Simulation summary

TiPd₅Si₄ (space group P4/mmm, tetragonal) (cell parameters taken from TiRu₅Si₄) was studied in r²SCAN, where its avg. NN distance rNN equals 2.501 angstrom and its mean radius of the first coordination shell around the palladium site equals 2.702 angstrom. NaAg3ZrSe4 (space group P-43m) (+2% biaxial strain in the (111) plane, other dimensions held) was studied in r²SCAN, where its avg. NN distance rNN equals 2.656 angstrom, its minimum first-shell distance around Se equals 2.562 angstrom and its first-shell Se bond distance (max.) equals 2.981 angstrom. LaLu2Zn (space group P4mm) (on the lattice of LaSc2Zn) was studied in r²SCAN, where its resistivity ρ at 300 K equals 80.3 μΩ-cm. ZrHfGe₂Sb₂ (space group P4mm, tetragonal) was studied in PBEsol, where its bulk modulus B equals 111 GPa.